crystal & space group & system & method & remark & result \\
\hline
HfCoAl2 intermetallic & P4/mmm, #123 & Ti_Hf defect, 1 out of 8 & HSE12s & doubtful & net spin magnetisation per cell 15.43 μ_B \\
SbS & P-3m1 & neutral Sb-on-S antisite (site 3 of 3), 36-atom cell & r2SCAN+D3(BJ) & doubtful: the moment doesn't fit the electron count, so bands are partly filled on this k-mesh & net spin magnetisation per cell 0.556 μ_B; maximum local spin moment 0.032 μ_B \\
ilmenite NiTiO3 & R-3 & Cu substituting for Ni, 25% Cu & PBEsol & not the ground state; doubtful: the cell isn't fully relaxed & net spin magnetisation per cell 5 μ_B; maximum local spin moment 1.470 μ_B \\
AgNCO & P21/m, #11 & Ru_Ag defect, 1 out of 8 & vdW-DF2 & - & net spin magnetisation per cell 3 μ_B; maximum local spin moment 2.420 μ_B \\
MgAl2O4 & Cmcm & P substituting for Mg, 16.7% P & r2SCAN-L & - & net spin magnetisation per cell 0.998 μ_B; maximum local spin moment 0.425 μ_B \\
LiNbO3-type ZnSnO3 & R3c & Ag substituting for Sn, 1 in 8 & HSE06 & - & net spin magnetisation per cell 1 μ_B; maximum local spin moment 0.471 μ_B \\
ScAl2N3 & P-6m2 & Hg substituting for Al (site 1 of 3), 1 in 12 & r2SCAN+rVV10 & - & net spin magnetisation per cell 1 μ_B; maximum local spin moment 0.182 μ_B \\
rubidium strontium cadmium arsenide (Rb2SrCdAs2) & P-4m2, #115 & V_Rb⁰ defect, 24 atoms/cell & MS1 & - & net spin magnetisation per cell 0.999 μ_B; maximum local spin moment 0.147 μ_B \\
CdZn3Se2Te2 & Amm2, #38 & V_Cd⁰ defect, 32 atoms/cell & r2SCAN & - & net spin magnetisation per cell 0.000 μ_B; maximum local spin moment 0.000 μ_B \\
Sr2ZrTiO6 & C2/m & neutral Zr vacancy, 40-atom cell & r2SCAN & doubtful: the moment doesn't fit the electron count, so bands are partly filled on this k-mesh & net spin magnetisation per cell 3.778 μ_B; maximum local spin moment 0.725 μ_B \\
magnesium gallium aluminum nitride (Mg3GaAlN4) & Cc, #9 & V_Mg⁰ defect (site 3 of 3), 36 atoms/cell & LDA & doubtful: the moment doesn't fit the electron count, so bands are partly filled on this k-mesh & net spin magnetisation per cell 0.695 μ_B; maximum local spin moment 0.190 μ_B \\
CaWO4 & I41/a & Sb substituting for W, 12.5% Sb & LDA & - & net spin magnetisation per cell 0.970 μ_B; maximum local spin moment 0.086 μ_B \\
zinc gallium oxide (ZnGa2O4) & I41/amd, #141 & Mo_Zn defect, 1 out of 4 & PBEsol & doubtful: the moment doesn't fit the electron count, so bands are partly filled on this k-mesh & net spin magnetisation per cell 3.387 μ_B; maximum local spin moment 2.560 μ_B \\
RhPtPd6 & P4/mmm & Ni substituting for Pd (next to 8 Pd, 2 Pt and 2 Rh), 1 in 24 & r2SCAN & doubtful & net spin magnetisation per cell 15.98 μ_B \\
Mo3VTe8 & Pmm2 & Bi substituting for Te (site 2 of 4), 1 in 16 & HSE03 & doubtful & net spin magnetisation per cell 1.55 μ_B; maximum local spin moment 1.750 μ_B \\
Mg6S5Se & C2/m & As substituting for Se, 1 in 6 & r2SCAN & - & net spin magnetisation per cell 1 μ_B; maximum local spin moment 0.425 μ_B \\
powellite (CaMoO4) & - & Zr_Ca defect, 1 out of 4 & LDA & doubtful: the moment doesn't fit the electron count, so bands are partly filled on this k-mesh & net spin magnetisation per cell 1.628 μ_B; maximum local spin moment 0.476 μ_B \\
scandium gallium aluminum nitride (Sc3GaAl2N6) & Pm, #6 & V_Sc⁰ defect (site 1 of 3), 24 atoms/cell & PBEsol & doubtful & net spin magnetisation per cell 0.192 μ_B; maximum local spin moment 0.124 μ_B \\
Nb6FeSn intermetallic & Pm-3, #200 & Al_Fe defect, 1 out of 4 & PBEsol & doubtful & net spin magnetisation per cell 0.985 μ_B \\
In2Ga2AsSb3 & Pm, #6 & As_i⁰ defect, 32 atoms/cell & r2SCAN & - & net spin magnetisation per cell 1 μ_B; maximum local spin moment 0.178 μ_B \\
Ag4Br3I & I-42m, #121 & V_Br⁰ defect (site 2 of 2), 32 atoms/cell & r2SCANh & doubtful & net spin magnetisation per cell 0.998 μ_B \\
2H beta-GaSe & - & Be_Ga defect, 6.25% Be doping & r2SCAN+D3(BJ) & doubtful & net spin magnetisation per cell 0.222 μ_B; maximum local spin moment 0.021 μ_B \\
wolframite-type MgMoO4 & - & Si_Mg defect, 25% Si doping & r2SCAN+D3(BJ)-ATM & - & net spin magnetisation per cell 2 μ_B; maximum local spin moment 0.502 μ_B \\
orthorhombic SiS2 & Ibam & I substituting for S, 1 in 24 & r2SCAN+D3(BJ)-ATM & - & net spin magnetisation per cell 1 μ_B; maximum local spin moment 0.149 μ_B \\